half-Heusler ScNiSb in F-43m, (110) surface, 12.8 Å film; DFT-HSE06; ionization energy 3.95 eV
Ba2AuP in R-3m, (11-20) surface, 9.3 Å film; DFT-r2SCAN; ionization energy 3.20 eV
Na3LaCl6 in R-3, (11-20) surface, 10.5 Å film; DFT-HSE06; ionization energy 7.88 eV
(11-20)-oriented trigonal KIrS2 surface in P-3m1, 7.3 Å slab; HSE12+SOC; ionization energy 4.13 eV